Computed values

Mg-Pd-Sn compound Mg8Pd2Sn3 [Cmmm], (100) face, 8.7 Å film / r2SCAN+rVV10 (remark: doubtful) / density of states within about 0.2 eV of the Fermi level: 0.345 states/eV per atom
hafnium nitride (Hf6N5) [C2/m], (110) face, 4.6 Å film / SOGGA / density of states within about 0.2 eV of the Fermi level: 0.605 states/eV per atom
Ca2Cu2Ga, (100) film, about 8 Å thick / AM05 / density of states within about 0.2 eV of the Fermi level: 0.463 states/eV per atom
Pt-Cu compound Pt5Cu [C2/m], (100) face, 11.6 Å film / optB88-vdW / density of states within about 0.2 eV of the Fermi level: 1.305 states/eV per atom